DFT results

Formula; Symmetry; Theory; Remark; Result
Rb2TlErF6; P21/c; r²SCAN; -; E(VB) − E(VB−1) 0.00 eV
SnMgCuS4; Imma, #74; r²SCAN; -; "average Bader volume per Cu atom 13.8 Å^3; average Bader volume per Mg atom 5.5 Å^3; average Bader volume per Sn atom 14.7 Å^3; average Bader volume per S atom 26.2 Å^3"
AlAgAu2; I4/mmm, #139; r²SCAN; -; "mean Bader charge on gold atoms -0.91 e; mean Bader charge on silver atoms 0.14 e; mean Bader charge on aluminum atoms 1.68 e"
SnTlCsSe3; C2/m, #12; r2SCAN+rVV10; -; "n-type DOS effective mass 1.9 m₀; effective density of states at the conduction band edge at 300 K 6.4e+19 per cm³; E_CB2 − E_CB1 0.26 eV; hole effective mass m_h* 1.5 m₀; effective hole mass for density of states calculations 3.8 m₀; valence-band effective DOS at 300 K 1.9e+20 per cm³"
Y3PdGa12; P4/mmm; r²SCAN; -; "ε_1 at 633 nm -14; imaginary relative permittivity (2nk) at 633 nm 31"
C14H14MoO6; P-1, #2; r2SCAN+rVV10; -; E(VB) − E(VB−1) 0.00 eV
Cm(BF4)3; P63/m, #176; r²SCAN; -; "EFG V_zz (B) -1.01 ×10²¹ V/m²; EFG asymmetry parameter η at the B site 0.01; abs(C_Q) for B 0.990 MHz; frequency of the uppermost B NQR line 0.495 MHz"
C22H28N6O8Zn; P-1, #2; r2SCAN+rVV10; -; effective mass of electrons 4.00 m₀
ScYLaTe3; P21/m, #11; r2SCAN+rVV10; -; "plasma frequency ω_p 1.83 eV; Fermi velocity v_F (rms) 2.98 ×10⁵ m/s; product of resistivity and mean free path 48.2 ×10⁻¹⁶ Ω m²; lowest free-carrier plasma energy 1.32 eV; maximum Drude plasma frequency 2.20 eV; best-axis ρλ 32.5 ×10⁻¹⁶ Ω m²"
AlCu6O8Cl; R-3m, #166; r²SCAN; -; E_form -1.11 eV atom⁻¹
NiCu7Zn4; P-1; r²SCAN; -; "mean Bader charge on nickel atoms -0.19 e; mean Bader charge on copper atoms -0.08 e; mean Bader charge on zinc atoms 0.19 e"
NbNiSi2; P4/nmm; r²SCAN; -; atomic volume 13.7 Å³/atom
LiSeH·H2O; C2/m, #12; r2SCAN+rVV10; -; computed bandgap energy 3.94 eV
C3H18N3Na3O9S3; R-3, #148; r2SCAN+rVV10; -; bulk modulus K 25 GPa
La3InSn6; Cmmm; r²SCAN; -; "bare intraband plasma frequency ħω_p 3.93 eV; unscreened plasma energy (minimum over polarisation directions) 2.99 eV; lowest plasmon energy ħω_pl 12.98 eV; −ε_1/ε_2 at 633 nm 0.25; α_s (opaque sample) 35 %; luminous transmittance T_lum for a 10 nm thin film 23 %"
Ag4Ga5Al; P2/m; r²SCAN; -; "NN Ag–Ga separation 2.72 Å; minimum Ag–Ag interatomic distance 2.82 Å; minimum Al–Al interatomic distance 2.82 Å; minimum Ga–Ga interatomic distance 2.82 Å"
Ta3Sb2S6; P63/mcm; r²SCAN; -; "imaginary part of the interband dielectric function at 3 eV 9.2; imaginary part of the interband dielectric function at 5 eV 7.9"
ZnIrLa2C; P4/mmm, #123; r²SCAN; -; E_form -0.49 eV atom⁻¹
NpMnRbO6; P312, #149; HSE; -; computed bandgap energy 2.89 eV
C8H10Ag2N6O4S; C2/c, #15; r2SCAN + SOC; -; "valence-band spin-splitting energy 0.00 meV; α (VB spin splitting) 0.00 eV Å; spin splitting of the conduction band 0.00 meV; conduction-band spin-splitting constant α 0.00 eV Å"
C10H14Cl4N4Zn; C2/c; r2SCAN+rVV10; -; E(VB) − E(VB−1) 0.00 eV
Na2(HPO3F)2·5H2O; C2/c, #15; r2SCAN+rVV10; -; computed bandgap energy 6.01 eV
Ba3Sr3Ag2Zn; Amm2; r²SCAN; elastically unstable; "elastic tensor component C11 24.4 GPa; elastic tensor component C12 11.5 GPa; elastic tensor component C13 14.2 GPa; elastic tensor component C22 19.0 GPa; elastic tensor component C23 13.7 GPa; elastic tensor component C33 27.1 GPa"
BaO6; Pbca, #61; r²SCAN; -; atomic volume 15.6 Å³/atom
ordered Hf0.5Zr0.5PdCuGa; P-4m2, #115; r²SCAN; -; frequency of the uppermost Cu NQR line 1.31 MHz
MnTl2GeTe4; I-42m, #121; r2SCAN+rVV10; -; "average Bader volume per Tl atom 28.8 Å^3; average Bader volume per Mn atom 16.4 Å^3; average Bader volume per Ge atom 19.4 Å^3; average Bader volume per Te atom 38.7 Å^3"
Mo2Zn3O9; P21/m, #11; r²SCAN; -; E(VB) − E(VB−1) 0.37 eV
Na4CdSi2Se6; C2; HSE; -; computed bandgap energy 3.19 eV
PtTe2; R-3m, #166; r2SCAN+rVV10; -; "CIE 1976 lightness 77; redness (a*) -2; CIE b* 1; CIE 1976 a,b chroma 2"
Ga5MnHf; P4/mmm, #123; r²SCAN; -; atomic volume 16.4 Å³/atom
PbCuSO6H2; P21/m, #11; r2SCAN+U+rVV10; -; net magnetization 0.09 μB/atom
Ni6GaGe; Fm-3m; r²SCAN; -; density of states at the Fermi level 0.63 per eV per atom